Calculated properties

Formula; Symmetry; Case; Functional; Remark; Calculated smallest direct gap [eV]; expt.
MgO; Fm-3m; (110) surface, 8.9 Å film; PBE; -; 2.107; bulk MgO (Fm-3m): band gap = 7.7 eV (direct, optical)
InGaSSe; R3m; sheet, 1 layer; HSE03; -; 2.057; -
Al2GeSiO7(010) surface; #8; 3.9 Å film; HSE06@PBE; -; 2.953; -
Ba2OS(11-20) surface; #166; 4.1 Å film; PBE+D3(BJ); doubtful; 2.926; -
calcium difluoride (CaF2); #225; (110) facet, 9.4 Å film; PBE; -; 5.742; bulk CaF2 (fluorite, Fm-3m): smallest direct gap = 11.7 eV (single crystal, Γ15-Γ1 interband transition, above exciton peak, reflection spectra)
ε-indium sulphide(0001) surface; -; 5.9 Å film; PBE0@PBE; -; 2.998; bulk In2S3 (β, tetragonal, spinel type, I41/amd): smallest direct gap = 2.03 eV
Sc3Ga2N5; C2/m; (100) surface, 13.5 Å film; PW91; -; 0.926; -
α-quartz germanium oxide; #152; -; r2SCAN+SOC; -; 3.907; band gap = 6.6 eV (hexagonal, quartz type)
gallium(III) phosphide (GaP); -; -; SCAN; -; 2.407; smallest direct gap = 2.88 eV
ordered Sn0.5Si0.5O2; #82; -; HSEsol; -; 5.327; -
YLuCl6; #5; -; HSE06@PBE; -; 6.311; -
ordered Sc0.5In0.5N; -; (11-20)-oriented slab, about 7 Å thick, with Y for the outermost Sc; HSE06; -; 2.205; -
GeSSe; #156; two-dimensional structure, 3 layers; HSE06; doubtful: the step to a band edge, which was taken from another method's bands, may not hold here; 1.067; -
3R-MoS2; R3m; sheet, 1 layer; HSE06; doubtful: the step to a band edge, which was taken from another method's bands, may not hold here; 2.415; -
Ge5SSe2Te2; Cm; (010) surface, 4.0 Å film; revTPSS; -; 1.136; -
Ir2SbAsS2(001) surface; #4; 11.8 Å film; PBE0@PBE; -; 1.638; -
Mg2CdZnO4; P3m1; (11-20) surface, 5.0 Å film; PBE; -; 1.761; -
Li4AlTaO6(010) surface; #38; 15.5 Å film; PBE0@PBE; -; 6.179; -
sapphire (aluminium oxide); -; (0001) facet, 4.4 Å film; PBE0@PBE; -; 5.792; bulk Al2O3 (α (sapphire), R-3c): band gap = 8.8 eV
chalcopyrite copper aluminum sulfide(110) surface; #122; 3.8 Å film; r2SCAN+D3(BJ); -; 3.145; bulk CuAlS2 (chalcopyrite, I-42d): band gap = 3.49 eV
ordered AlSe0.5S0.5; #186; two-dimensional structure, 2 layers; HSE06@PBE; -; 3.284; -
gold monoiodide (AuI); #138; -; HSEsol; -; 2.410; -
lonsdaleite germanium(11-20) surface; -; 12.0 Å film, hydrogen-capped; PBE; -; 0.967; -
Mg4I5Br3; Cm; sheet, 2 layers; HSE06@PBE; -; 4.685; -